r2SCAN+U predicts that MgCrO3 [P-1, #2] has an elastic constant C24 of 31.1 GPa, an elastic constant C25 of -7.1 GPa, an elastic constant C26 of 3.5 GPa, an elastic constant C34 of 8.7 GPa, an elastic constant C35 of 1.4 GPa and an elastic constant C36 of -1.4 GPa.